Calculated properties

Compound	Space group	Method	Calculated blueshift of the absorption onset from the bandgap [eV]	Photon energy at which the direct absorption coefficient reaches 10 μm⁻¹ [eV]	α_dir(589 nm) [per μm]	Maximum theoretical PV efficiency for a 0.5-micrometer-thick absorber (direct absorption only) [%]
KHg2MnBr8	P-1	r2SCAN+U+rVV10 shifted to the HSE06 gap	0.24	1.96	13	25.6
C8H16Br4S2Te	P21/c	r2SCAN+rVV10 shifted to the HSE06 gap	0.03	2.68	0.00	8.4
K2PuTiTe4	P2/m	r2SCAN+rVV10 shifted to the HSE06 gap	0.45	1.65	15	19.3
Li2PbNpBr8	P-1	r2SCAN+rVV10 shifted to the HSE06 gap	0.18	4.83	0.00	10.4
KLiCuBr4	P-1	r2SCAN+rVV10 shifted to the HSE06 gap	0.03	2.20	2.7	20.4
BaPbIn2Br6	R3	r2SCAN shifted to the HSE06 gap+SOC	0.10	3.09	0.00	10.4
Eu2MgH6	P-3m1	r2SCAN shifted to the HSE06 gap	0.43	2.37	0.00	14.6
FrCeAuS3	Cmcm	r2SCAN+rVV10 shifted to the HSE06 gap	0.23	2.12	8.8	20.7